Simulation summary

Q: What does AM05 give for rhombohedral ordered Hf₀.₅Zr₀.₅O₂ in #166 (P = 1.5 GPa)?
A: The V/N is 11 Å3/atom.

Q: What does GGA-PBE give for GaSn in I-4m2?
A: The V/N is 24 Å3/atom.